Computed values

formula; system; theory; remark; result
scission of the Si-N bond of Si(OH)3-NH2 (a Si3N4 model cluster) by OH⁻ in aqueous solution; 1 further explicit water, etchant at 1 mol/L, associative path; r²SCAN-D4/SMD//B3LYP-D4; "this method missed its lab check; with so few waters the separated reactants lie too high, so the etchant seems too reactive"; "ΔG of the reactant complex vs. separated reactants (25 °C) -23.4 kJ/mol; ΔG‡(TS1) vs. separated reactants (Si–O formation + H transfer, 25 °C) 24.5 kJ/mol; ΔG(INT1, adduct) at 25 °C relative to separated reactants -4.2 kJ/mol; relative free energy of the second transition structure (H transfer) at 25 °C, with the sum of the isolated reactants set to zero 0.0 kJ/mol; ΔG(IM2) relative to isolated reactants (adduct, T = 25 °C) -12.5 kJ/mol; ΔG(INT3, adduct) vs. separated reactants at 25 °C -14.4 kJ/mol"
the aqueous cleavage of the Si-C bond of Si(OH)2F-CH3 (a cluster model of a low-k organosilicate) by water; 3 further explicit waters, in pure water, direct path with no adduct; ωB97M-V/SMD//B3LYP-D4; this method missed its lab check; "ΔG of the reactant complex vs. separated reactants (25 °C) 8.8 kJ/mol; Gibbs energy of the transition state relative to the separated reactants (Si-O forms, Si-C breaks and 3 H transfers, 25 °C) 185.7 kJ/mol; Gibbs energy ΔG of the post-reactive complex relative to the reactants at infinite separation (25 °C) -75.0 kJ/mol"
aqueous cleavage of the Si-O bond of SiH2(SiH3)-OH (a cluster model of silicon) by F⁻; 3 additional explicit H₂O, etchant at 1 mol L⁻¹, associative reaction path; r²SCAN-D4/SMD//B3LYP-D4; this method missed its lab check; "ΔG of the reactant complex vs. separated reactants (25 °C) 12.8 kJ/mol; G_rel of the intermediate (adduct, 25 °C, separated reactants as reference) 30.5 kJ/mol; Gibbs energy ΔG of the post-reactive complex relative to the reactants at infinite separation (25 °C) 31.7 kJ/mol"
the aqueous cleavage of the Si-Br bond of Si(SiH3)3-Br (a cluster model of silicon after a halogen's etch) by OH⁻; 3 further explicit waters, etchant at 1 mol/L, direct path with no adduct; ωB97M-V/C-PCM//B3LYP-D4; this method missed its lab check; "ΔG of the reactant complex vs. separated reactants (25 °C) 41.1 kJ/mol; Gibbs energy ΔG of the post-reactive complex relative to the reactants at infinite separation (25 °C) -100.8 kJ/mol"
neutral Si–Ge bond hydrolysis in SiH(GeH3)2–GeH3 (SiGe cluster model) in water; extra explicit H2O: 3, medium: pure water, mechanism: associative; ωB97M-V/C-PCM//B3LYP-D4; this method missed its lab check; "ΔG of the reactant complex vs. separated reactants (25 °C) 36.6 kJ/mol; ΔG(INT1, adduct) at 25 °C relative to separated reactants 123.8 kJ/mol; second-intermediate free energy referenced to the free reactants (bond broken, entering group bonded to the centre, 25 °C) 119.7 kJ/mol; ΔG(TS3, 2 H transfers) vs. separated reactants at 25 °C 121.9 kJ/mol; Gibbs energy ΔG of the post-reactive complex relative to the reactants at infinite separation (25 °C) -14.0 kJ/mol"
Si-O bond scission in Si(OH)3-OTi(OH)3 (Ti silicate cluster model) by aqueous F⁻; 3 additional explicit H₂O, etchant at 1 mol L⁻¹, associative reaction path; LC-ωPBE-D3(BJ)/SMD//B3LYP-D4; "this method missed its lab check; includes the metal's uptake of water; the metal may hold too few waters; forms with a further bridge, which can be much lower, were left out"; "ΔG of the reactant complex vs. separated reactants (25 °C) 1.2 kJ/mol; G_rel of the 1st TS (forming Si–F bond, 25 °C, zero at separated reactants) 39.7 kJ/mol; G_rel of the intermediate (adduct, 25 °C, separated reactants as reference) 16.2 kJ/mol; Gibbs free energy of TS2 (Si–O bond cleavage) relative to the separated reactants at 25 °C 49.2 kJ/mol; Gibbs energy ΔG of the post-reactive complex relative to the reactants at infinite separation (25 °C) 19.3 kJ/mol"
Ge–H bond scission by HF2⁻(aq) in the GeH(GeH3)(OH)-H cluster model of germanium; reactants plus 3 explicit H2O, etchant conc. 1 M, direct non-adduct route; ωB97M-V/C-PCM//B3LYP-D4; this method missed its lab check; "ΔG of the reactant complex vs. separated reactants (25 °C) 22.8 kJ/mol; ΔG(separated reactants → TS) at 25 °C for Ge–H rupture accompanied by Ge–F formation and H transfer 119.1 kJ/mol; Gibbs energy ΔG of the post-reactive complex relative to the reactants at infinite separation (25 °C) -8.8 kJ/mol"
Si-O bond breaking by NH3(aq) in SiO2 modeled as a SiF3-OSiH3 cluster; 3 additional explicit H₂O, etchant at 1 mol L⁻¹, associative reaction path; ωB97M-V/SMD//B3LYP-D4; this method missed its lab check; "ΔG of the reactant complex vs. separated reactants (25 °C) 29.4 kJ/mol; ΔG(INT1, adduct) at 25 °C relative to separated reactants 10.2 kJ/mol; ΔG_TS2 relative to the free reactants (Si-N bond forming, T = 25 °C) 33.9 kJ/mol; ΔG(IM2) relative to isolated reactants (adduct, T = 25 °C) -13.9 kJ/mol; ΔG(TS3, 2 H transfers) vs. separated reactants at 25 °C 16.4 kJ/mol; ΔG(INT3, adduct) vs. separated reactants at 25 °C 6.5 kJ/mol"
scission of the Si-N bond of Si(NH2)2F-NHSiH3 (a Si3N4 model cluster) by OH⁻ in aqueous solution; 3 additional explicit H₂O, etchant at 1 mol L⁻¹, associative reaction path; PBE0-D3(BJ)/SMD//B3LYP-D4; this method missed its lab check; "ΔG of the reactant complex vs. separated reactants (25 °C) 25.9 kJ/mol; G_rel of the 1st TS (forming Si–O bond, 25 °C, zero at separated reactants) 53.9 kJ/mol; ΔG(INT1, adduct) at 25 °C relative to separated reactants -2.3 kJ/mol; relative free energy of the second transition structure (H transfer) at 25 °C, with the sum of the isolated reactants set to zero 30.2 kJ/mol; ΔG(IM2) relative to isolated reactants (adduct, T = 25 °C) 28.0 kJ/mol; Gibbs free energy change from the isolated reactants to the third transition state (coupled Si-N cleavage and H transfer) at 25 °C 29.1 kJ/mol"
the aqueous cleavage of the Si-O bond of Si(CH=CH2)(OH)2-OSiH3 (a cluster model of a low-k film or a silane's monolayer) by F⁻; 3 further explicit waters, etchant at 1 mol/L, associative path; PBE0-D3(BJ)/SMD//B3LYP-D4; this method missed its lab check; "ΔG of the reactant complex vs. separated reactants (25 °C) 11.2 kJ/mol; G_rel of the 1st TS (forming Si–F bond, 25 °C, zero at separated reactants) 47.0 kJ/mol; G_rel of the intermediate (adduct, 25 °C, separated reactants as reference) 39.7 kJ/mol; Gibbs free energy of TS2 (Si–O bond cleavage) relative to the separated reactants at 25 °C 61.3 kJ/mol; Gibbs energy ΔG of the post-reactive complex relative to the reactants at infinite separation (25 °C) 23.1 kJ/mol"
the aqueous cleavage of the Si-O bond of Si(OSiH3)F2-OSiH3 (a cluster model of SiO2) by water (helped by ethylenediamine); 3 further explicit waters, etchant at 1 mol/L, associative path; r²SCAN-D4/SMD//B3LYP-D4; this method missed its lab check; "ΔG of the reactant complex vs. separated reactants (25 °C) 25.5 kJ/mol; G_rel of the 1st TS (forming Si–O bond, 25 °C, zero at separated reactants) 35.6 kJ/mol; ΔG(INT1, adduct) at 25 °C relative to separated reactants 16.0 kJ/mol; free energy at 25 °C of the second activated complex (2 hydrogen transfers) relative to the sum of the individual reactant free energies 6.3 kJ/mol; ΔG(IM2) relative to isolated reactants (adduct, T = 25 °C) -34.8 kJ/mol; ΔG(INT3, adduct) vs. separated reactants at 25 °C -21.1 kJ/mol"
aqueous cleavage of the Si-Br bond of Si(SiH3)3-Br (a cluster model of silicon after a halogen's etch) by water (helped by NH4⁺); 3 additional explicit H₂O, etchant at 1 mol L⁻¹, associative reaction path; ωB97M-V/C-PCM//B3LYP-D4; this method missed its lab check; "ΔG of the reactant complex vs. separated reactants (25 °C) 36.7 kJ/mol; G_rel of the 1st TS (forming Si–O bond, 25 °C, zero at separated reactants) 40.8 kJ/mol; G_rel of the intermediate (adduct, 25 °C, separated reactants as reference) 27.9 kJ/mol; G_rel of transition state 2 (H transfer and Si–Br bond rupture, 25 °C, zero at the isolated reactants) 29.7 kJ/mol; Gibbs energy ΔG of the post-reactive complex relative to the reactants at infinite separation (25 °C) 19.6 kJ/mol"